Calculated properties

Task: estimate the detailed balance with unit sticking on optB88-vdW//rev-vdW-DF2 result for CH3NH2 on Cu(111) (remark: the same calculation in rev-vdW-DF2 missed its lab check on binding energies).
Answer: common logarithm of the desorption rate coefficient k_des in s⁻¹ at 200 °C 8.0, common logarithm of the desorption rate coefficient k_des in s⁻¹ at 300 °C 9.4 and common logarithm of the desorption rate coefficient k_des in s⁻¹ at 400 °C 10.3

Task: estimate the HSE06 hybrid DFT result for an O vacancy near the interface of Hf0.5Zr0.5O2/SiO2 on Si(001) (in SiO2 (amorphous), 2.2 Å away from its boundary with the upper (001) side of the Si slab, interface no. 1, site with 2-fold silicon coordination) (remark: one site in one model).
Answer: total spin moment in charge state +1 1 Bohr magnetons, shortest Si-Si distance across the vacancy in charge state +1 2.93 Å and largest atomic Hirshfeld spin population, on Si, charge state +1 0.61 Bohr magnetons

Q: What does rev-vdW-DF2 give for H transfer from adsorbed cyclo[C(CH)CCHCHCH] to the Si-terminated PtSi(011) surface (indexed with b < a < c) to form adsorbed cyclo[C(CH)CCCHCH] (remark: this method missed its lab check)?
A: The activation barrier relative to the adsorbed reactant is 2.08 eV.

Task: estimate the LDA on r2SCAN+rVV10 geometries result for an unsupported 6-cation-layer slab model of the brookite TiO2 (001) surface (+2% biaxially strained bare slab, indexed to a 9.2 × 5.4 × 5.1 Å cell) (remark: not checked against measurements; these methods wrongly put other TiO2 phases below rutile).
Answer: energy relative to the bulk rutile (P42/mnm) phase without strain 342.1 meV per cation and energy of the equally strained crystal that it was cut from relative to the bulk rutile (P42/mnm) phase without strain 13.1 meV per cation

Task: estimate the r2SCAN-D4//ωB97X-D3(BJ) result for the fragmentation of an isolated FeH(CO)3 molecule into FeH(CO)2⁻ and CO upon electron attachment (remark: not checked against measurements; the double hybrid and the other functionals disagree).
Answer: thermochemical threshold Eth(0 K) 0.05 eV

Task: estimate the scalar-relativistic PBE0 result for the titanium–gold neutral-atom pair in isolation (lowest-energy electronic solution found, classical scattering integral over the repulsive part of the pair potential, energy as ECM) (remark: not checked against measurements).
Answer: diffusion cross section at 100 eV 4.33 Å², diffusion cross section at 300 eV 2.77 Å², diffusion cross section at 1000 eV 1.57 Å² and diffusion cross section at 3000 eV 0.843 Å²

Task: estimate the PBEsol (partly with r2SCAN force constants) + T-matrix and Boltzmann transport result for Ru on Ga's site in zinc-blende GaAs [F-43m] (charge +1, no free-carrier scattering, 1e20 defects/cm³) (remark: the same calculation in r2SCAN missed its lab check on dopants that give free carriers; the defect's scattering is probably a little low; from a small supercell, whose images affect the defect strongly).
Answer: mean phonon scattering rate at 0.5 THz due solely to defect-induced IFC changes 0.011 ns⁻¹, mean phonon scattering rate at 1 THz due solely to defect-induced IFC changes 0.24 ns⁻¹, mean phonon scattering rate at 1.5 THz due solely to defect-induced IFC changes 3.1 ns⁻¹, mean phonon scattering rate at 2 THz due solely to defect-induced IFC changes 16 ns⁻¹, mean phonon scattering rate at 3 THz due solely to defect-induced IFC changes 32 ns⁻¹ and mean phonon scattering rate at 4 THz due solely to defect-induced IFC changes 6.8 ns⁻¹

Q: What does RPBE give for the bcc Mo(001) / 6.7 Cl atoms per nm² / bcc Mo(001) junction (listed from the bottom up, close-packed rows parallel) (remark: the same calculation in r2SCAN missed its lab check; an idealized interface; the parted faces rebuild)?
A: The work of separation for the easiest cleavage plane is 1.13 J/m2.